Simulation summary

HF-mediated hydrolytic cleavage of the Si–Cl bond of SiH3-Cl in water, 3 additional explicit water molecules, 1 M etchant, associative mechanism
functional: PBE0-D3(BJ)/SMD//B3LYP-D4
remark: this method missed its lab check
ΔG of the reactant complex vs. separated reactants (25 °C): 24.5 kJ mol⁻¹
G(adduct intermediate) − G(separated reactants) at 25 °C: 23.4 kJ mol⁻¹
ΔG(TS2, Si–Cl cleavage + 4 H transfers) vs. separated reactants at 25 °C: 27.7 kJ mol⁻¹
Gibbs free energy of the product complex relative to the separated reactants at 25 °C: 0.8 kJ mol⁻¹

H-terminated Si0.5Ge0.5(100)-(2×1) surface with one H per dimer atom, etch step H2O2(g) → H2O (near the surface, with no covalent bond to it) + O (on the site's own Ge and its neighbour Si), with the surface's Ge-Si (the named bond) parted (the first reaction of H2O2 near the Ge-Si dimer bond of (*Si)2(*SiH)GeH), initial first coordination shell of one Si: H at 1.49 Å and Ge at 2.38, 2.39, 2.44 Å, in-plane cell area 1.22 nm²
functional: RPBE//r2SCAN+rVV10
remark: r2SCAN+rVV10 missed its lab check on barriers; another bond may react more easily; one random arrangement of the alloy
activation energy from the adsorbed state: 0.65 eV
transition-state energy relative to the separated reactants: 0.75 eV
transition-state energy relative to the final state, ETS − EFS: 4.66 eV
overall energy barrier (largest energy rise from any state to any later state): 0.75 eV

structurally distorted (100)-oriented cubic TaN with a bare surface, C atom (bonded to 2 C and O, and to Ta of the surface) of intact adsorbed hexafluoroacetylacetone (enol), surface concentration Γ = 0.65 nm⁻²
functional: RPBE ΔSCF on r2SCAN+rVV10 geometries
remark: not checked against measurements; the thin slab distorts; the surface is metastable, as it has a lower form; the slab is probably too thin, so it may be 0.4 eV off
core-level C 1s binding-energy shift (relative to C bonded to O and 2 C in gaseous Hhfac, 1.31, 1.36 and 1.52 Å from its heavy neighbours, after adding the adsorbate-free surface's work function): -4.53 eV

bare (110) face of molybdenum, reaction [C8H17S]* + MoCl5 → Cl* + [C8H17S]MoCl4* at a full inhibitor layer of 1-octanethiol (bound by OctSH → C8H17S* + ½ H2; 5.9 per nm²), surface cell area 1.54 nm², p = 10 Pa
functional: transition-state theory on rev-vdW-DF2//r2SCAN+rVV10
remark: not checked against measurements; from a constrained structure, not a true saddle; the adsorbed precursor is ionized, so this holds only at about one per cell; the top may be a constrained point on the way into the layer; with estimated vibrations
Arrhenius activation energy of the reaction from the adsorbed state at 400 °C: 3.22 eV
base-10 logarithm of the unimolecular rate constant from the adsorbed state in s⁻¹ at 400 °C: -11.7

Mo(110)/amorphous Al2O3/Mo(110) with an excess of 6.2 O atoms nm⁻², O atom (bonded to 2 Al at 1.75 to 1.79 Å and 1 Mo at 2.15 Å; 2.2 Å into the amorphous Al2O3 from the electrode's outer plane) in a stack
functional: LAK ΔSCF on r2SCAN geometries
remark: atoms' shifts narrowly missed their lab check; one small model of the interface; the stack has a lower, rebuilt form; the shift's zero is unsure by a few tenths of an eV
ΔEB(O 1s) relative to the a-Al2O3 average taken 3–5.5 Å from the metal electrode: -0.98 eV

bare Cu(111), reaction RuO4 → RuO3* + O* at a full inhibitor layer of (dimethylamino)dimethyl(octyl)silane (bound by SiMe2(nOct)(NMe2) → SiC12H28N* + ½ H2; 1.3 per nm²), less one molecule per cell,, 1.48 nm² cell, gas at 10 Pa
functional: transition-state theory on optB88-vdW//r2SCAN+rVV10
remark: not checked against measurements; the product can fall back, so it assumes a further step that takes 1 s; with estimated vibrations
base-10 logarithm of the per-site net rate in s⁻¹ at 150 °C, assuming no competing reactions: -4.9
base-10 logarithm of the per-site net rate in s⁻¹ at 250 °C, assuming no competing reactions: -3.8
base-10 logarithm of the per-site net rate in s⁻¹ at 350 °C, assuming no competing reactions: -3.1

isolated ZnO(10-10) slab of 6 cation planes built from the P6_3mc wurtzite phase, (2×1) surface cell of 34 Å², 3 HF adsorbed per side
functional: r2SCAN+rVV10
remark: not checked against measurements
⟨d_bond⟩ in cation layer 1 from the surface (both faces averaged): 1.991 Å
⟨d_bond⟩ in cation layer 2 from the surface (both faces averaged): 1.970 Å
⟨d_bond⟩ in cation layer 3 from the surface (both faces averaged): 1.969 Å

wurtzite GaN co-doped with Mg (12.5% of cation sites) and Zr (12.5% of cation sites), unstressed, disorder represented by a single Ga36Mg6Zr6N48 quasirandom cell
functional: DFT-r2SCAN
remark: not checked against measurements
open-circuit longitudinal sound velocity along the c axis: 7.19 km s⁻¹